{"compound": "amorphous SiO2 film surface with an areal OH density of 4.1/nm²", "system": "reaction O-H* + Ru(EtCp)(NC4H4) → O-Ru(EtCp)* + pyrrole (Ru(EtCp)(NC4H4) = (ethylcyclopentadienyl)(pyrrolyl)ruthenium) at a full inhibitor layer of bis(dimethylamino)dimethylsilane (bound by SiMe2(NMe2)2 + H* → SiC4H12N* + C2H7N; 2.1 per nm²), 1.45 nm² supercell, gas pressure 10 Pa", "method": "transition-state theory on rev-vdW-DF2//r2SCAN+rVV10", "remark": "not checked against measurements; one patch of a glass that a learned potential made; the slab has a lower form; with estimated vibrations", "Arrhenius activation energy for product desorption into the gas phase at 250 °C [eV]": 0.64, "base-10 logarithm of the product desorption rate constant in s⁻¹ at 250 °C": 11.6}
{"compound": "amorphous Al2O3 film surface with an areal OH density of 7.2/nm²", "system": "reaction O-H* + SiH3Cl → O-SiH3* + HCl, 1.11 nm² supercell, gas pressure 10 Pa", "method": "transition-state theory on ωB97M-V//r2SCAN+rVV10", "remark": "not checked against measurements; one patch of a glass that a learned potential made; other bonds change too; the slab has a lower form", "Arrhenius activation energy for product desorption into the gas phase at 250 °C [eV]": 0.12, "base-10 logarithm of the product desorption rate constant in s⁻¹ at 250 °C": 12.9}
{"compound": "amorphous HfO2 film surface with an areal OH density of 6.7/nm²", "system": "reaction OH* + CF3COOH → O2CCF3* + H2O, 1.19 nm² supercell, gas pressure 10 Pa", "method": "transition-state theory on r2SCAN+rVV10", "remark": "not checked against measurements; an upper limit; one patch of a glass that a learned potential made; with estimated vibrations", "Arrhenius activation energy for product desorption into the gas phase at 250 °C [eV]": 0.67, "log10(ν_des / s⁻¹) of the gaseous product at 250 °C": 15.8, "base-10 logarithm of the product desorption rate constant in s⁻¹ at 250 °C": 9.3}
{"compound": "amorphous Si3N4 surface with 4.3 NH2 nm⁻² and 4.3 NH nm⁻²", "system": "reaction N-H* + RuCp2 → N-Ru(C5H5)* + CpH (RuCp2 = bis(cyclopentadienyl)ruthenium), 1.16 nm² supercell, gas pressure 10 Pa", "method": "transition-state theory on HSE06-D3(BJ)//r2SCAN+rVV10", "remark": "not checked against measurements; its edge-sharing tetrahedra may be unusually reactive; one patch of a glass that a learned potential made; the slab has a lower form", "Arrhenius activation energy for product desorption into the gas phase at 250 °C [eV]": 0.69, "base-10 logarithm of the product desorption rate constant in s⁻¹ at 250 °C": 11.8}